Simulation summary

sperrylite (platinum diarsenide) | r²SCAN's bands fitted to HSE06's (with spin-orbit coupling) | band gap of the bands used, in HSE06 with spin-orbit coupling, negative for an overlap 0.64 eV
full-Heusler Fe₂TiGe (Fm3̄m), temperature: 600, bands: hse06, doping: 21 | r²SCAN's bands fitted to HSE06's (with spin-orbit coupling) | band gap of the bands used, in HSE06 with spin-orbit coupling, negative for an overlap 1.74 eV
Mg2Ni3O8 (P63mc), temperature: 600, bands: hse06, doping: 21 | r²SCAN's bands fitted to HSE06's (with spin-orbit coupling) | band gap of the bands used, in HSE06 with spin-orbit coupling, negative for an overlap 2.06 eV
orthorhombic PtGeTe (Pca2₁) | r²SCAN's bands fitted to HSE06's (with spin-orbit coupling) | band gap of the bands used, in HSE06 with spin-orbit coupling, negative for an overlap 0.32 eV
rhombohedral Li₃Ti₈Co₃Ni₆Sn₈ (R3m), temperature: 600, bands: hse06, doping: 21 | r²SCAN's bands fitted to HSE06's (with spin-orbit coupling) | band gap of the bands used, in HSE06 with spin-orbit coupling, negative for an overlap 0.63 eV
hexagonal Ba₃PbO (P6₃/mmc), temperature: 300, bands: hse06, doping: 20 | r²SCAN's bands fitted to HSE06's (with spin-orbit coupling) | band gap of the bands used, in HSE06 with spin-orbit coupling, negative for an overlap 0.16 eV
pyrite-type ruthenium ditelluride, temperature: 600, bands: hse06, doping: 21 | r²SCAN's bands fitted to HSE06's (with spin-orbit coupling) | band gap of the bands used, in HSE06 with spin-orbit coupling, negative for an overlap 0.72 eV
HfTeS (P2/m), temperature: 600, bands: hse06, doping: 20 | r²SCAN's bands fitted to HSE06's (with spin-orbit coupling) | band gap of the bands used, in HSE06 with spin-orbit coupling, negative for an overlap 0.08 eV
delafossite CuRhO2 (R-3m) | r²SCAN's bands fitted to HSE06's (with spin-orbit coupling) | band gap of the bands used, in HSE06 with spin-orbit coupling, negative for an overlap 2.26 eV
BiSb3Te6 (R-3m), temperature: 600, bands: hse06, doping: 19 | r²SCAN's bands fitted to HSE06's (with spin-orbit coupling) | band gap of the bands used, in HSE06 with spin-orbit coupling, negative for an overlap 0.14 eV
monoclinic KGa₅Te₈ (P2), temperature: 600, bands: hse06, doping: 19 | r²SCAN's bands fitted to HSE06's (with spin-orbit coupling) | band gap of the bands used, in HSE06 with spin-orbit coupling, negative for an overlap 1.02 eV
Ba3PbTe4 (Pmmm), temperature: 600, bands: hse06, doping: 21 | r²SCAN's bands fitted to HSE06's (with spin-orbit coupling) | band gap of the bands used, in HSE06 with spin-orbit coupling, negative for an overlap 1.62 eV
monoclinic SnGeTeSe (P2₁/m), temperature: 900, bands: hse06, doping: 19 | r²SCAN's bands fitted to HSE06's (with spin-orbit coupling) | band gap of the bands used, in HSE06 with spin-orbit coupling, negative for an overlap 0.54 eV
tetragonal Tl₉BiTe₆ (I4/m), temperature: 600, bands: hse06, doping: 21 | r²SCAN's bands fitted to HSE06's (with spin-orbit coupling) | band gap of the bands used, in HSE06 with spin-orbit coupling, negative for an overlap 0.40 eV
realgar (arsenic monosulfide) (P2₁/c) | r²SCAN's bands fitted to HSE06's (with spin-orbit coupling) | band gap of the bands used, in HSE06 with spin-orbit coupling, negative for an overlap 2.54 eV
cubic Si₇C (P4̄3m) | r²SCAN's bands fitted to HSE06's (with spin-orbit coupling) | band gap of the bands used, in HSE06 with spin-orbit coupling, negative for an overlap 0.21 eV